Crystal	Symmetry	System	Method	Remark	Semilocal electron affinity [eV]	Semilocal ionisation energy [eV]
hexagonal CsIO$_{6}$Sb$_{4}$	#191	(0001) slab	r2SCAN+rVV10	about 1.0 eV less on a face of like energy	3.16	5.93